formula; space group; system; theory; remark; substitution energy [eV]
Cd2Zn2SeTe3; P3m1; I substituting for Te (site 2 of 3), 1 in 12; PET-OMat-S (machine-learned potential); -; 0.18
rhombohedral Si7CGe6; R3; gallium substituting for silicon (site 3 of 3), 1/14 substitution; PBEsol; -; 0.51
cubic Rh2CuSi; Fm-3m; ruthenium substituting for rhodium, 1/16 substitution; PBEsol; -; 0.72
rhombohedral LaBiAl2O6; R3; tin substituting for bismuth, 1/4 substitution; r2SCAN+rVV10; -; 0.71
Zr2FePtSb2; I-42d; Ru substituting for Fe, 1 in 4; HSE06; -; -2.21
cubic ordered Mg0.25Cd0.75Se; P-43m; antimony substituting for selenium, 1/16 substitution; HSE06; doubtful: it includes the strain energy of another functional's geometry; 3.11
monoclinic ordered TiTa0.5Nb0.5O4; Cm; nitrogen substituting for oxygen (site 1 of 8), 1/32 substitution; HSE06; doubtful: the run may have ended in a false, metastable or unconverged electronic or spin state; 1.68
Ba2HfNbO6; I4/mmm; P substituting for O, 1 in 18; PBEsol; -; 6.12
trigonal Sn5Ge3Si4; P3m1; aluminum substituting for germanium (next to 3 Ge and 1 Sn), 1/9 substitution; GAM; doubtful; 1.40
ZrSn2Se6; P-3m1; Cl substituting for Se (site 3 of 3), 1 in 24; rVV10; -; -1.09
2H-CuAlO2; P63/mmc; Sc substituting for Cu, 1 in 8; PBEsol; -; -1.14
tetragonal Hf2Ge; I4/mcm; antimony substituting for hafnium, 1/16 substitution; PET-OMAD-S (machine-learned potential); -; 1.39
ZrTaNb4N6; P3m1; Sb substituting for Nb (site 4 of 4), 1 in 16; r2SCAN-L; doubtful: it includes the strain energy of another functional's geometry; 6.40
monoclinic Ca5ZnO6; C2/m; indium substituting for calcium (site 3 of 3), 1/20 substitution; HSE06; doubtful: it includes the strain energy of another functional's geometry; 5.13
cubic Ti3Sn; Pm-3m; cadmium substituting for tin, 1/8 substitution; PBEsol; -; 1.15
orthorhombic Cd5ZnS4Se2; Pmm2; aluminum substituting for cadmium (next to 2 S and 2 Se), 1/20 substitution; LDA; doubtful: it includes the strain energy of another functional's geometry; -0.33
hexagonal V2MoB6; P6/mmm; manganese substituting for vanadium, 1/6 substitution; mBEEF; doubtful: it includes the strain energy of another functional's geometry; 1.46
K2BaCd2Te4; P-1; Hg substituting for Cd, 1 in 6; rMS-RPBEl; doubtful: it includes the strain energy of another functional's geometry; 0.52
CsCl-type RhIn; Pm-3m; sodium substituting for rhodium, 1/16 substitution; TPSS; doubtful: it includes the strain energy of another functional's geometry; 1.61
MgZr2; C2/m; Na substituting for Zr, 1 in 24; MACE-MPA-0 (machine-learned potential); -; 1.35
monoclinic ordered NbAs0.25P0.75; Pm; selenium substituting for arsenic (site 2 of 2), 1/4 substitution; r2SCAN; -; -0.26
monoclinic ordered In0.125Ga0.5Al0.375As; Pm; mercury substituting for aluminum (site 1 of 3), 1/6 substitution; HSE06; -; 2.18
Mg4PdAg2; R-3m; Pt substituting for Ag, 1 in 8; r2SCAN; -; -1.67
T′-phase La2CuO4; -; chlorine substituting for oxygen (4-fold site), 1/20 substitution; PBEsol; -; 1.54
trigonal ScIn4GaN6; P3; lead substituting for indium (site 1 of 2), 1/12 substitution; PET-OMat-S (machine-learned potential); -; 1.77
Zr4NiSn; P4/mcc; Cd substituting for Sn, 1 in 4; r2SCAN; -; 1.30
triclinic Ta2W3S8Se2; P1; vanadium substituting for tantalum (site 2 of 2), 1/4 substitution; HSE06+D3(BJ); -; 0.74
monoclinic ZrSi2; C2/c; tungsten substituting for zirconium, 1/10 substitution; optB88-vdW; doubtful: it includes the strain energy of another functional's geometry; 2.91
A15 Ta3Au; -; platinum substituting for gold, 1/8 substitution; HSE06; -; -1.88
monoclinic In5N3P2; Cm; mercury substituting for indium (site 3 of 5), 1/15 substitution; PET-MAD-S 1.6 (machine-learned potential); -; 1.25
TiNbV4; F-43m; Ta substituting for Nb, 1 in 4; r2SCAN+SOC; -; -0.18
hexagonal SrAuAs; P63/mmc; selenium substituting for arsenic, 1/8 substitution; HSE06; doubtful: it includes the strain energy of another functional's geometry; -0.03